At the B2GP-PLYP-D3(BJ)//ωB97X-D3(BJ) level, the gas-phase dissociative ionization e⁻ + MoCpBr → MoCp⁺ + Br + 2 e⁻ (remark: not checked against measurements) shows a minimum energy thermochemically required for the reaction at 0 K of 10.54 eV. According to B2GP-PLYP-D3(BJ)//ωB97X-D3(BJ), O⁻ formation from gaseous SiOCl(OH) by electron-induced ion-pair dissociation, leaving SiCl(OH)⁺ (remark: not checked against measurements) has a minimum energy thermochemically required for the reaction at 0 K of 13.47 eV.